1. intermetallic Sr2AgAuBi2 (space group Cm, monoclinic): vdW-DF-cx (remark: doubtful: it includes the strain energy of another functional's geometry) excess enthalpy over a mechanical mixture of P63mc SrAuBi and P63mc SrAgBi 0.748 meV per atom